Computed values

formula  space group  case  method  result
Hf5In  P4/mmm  -  r2SCAN  lattice constant a 3.136 Å; lattice constant c 13.59 Å
W3Se2Te4  #156  As on the Se site (site 2 of 2), site fraction 1/8  r²SCAN+rVV10  lattice constant a 3.459 Å; lattice constant c 21.32 Å; mean distance from the doped site to its 3 nearest neighbours 2.550 Å; change in volume per atom -0.331 %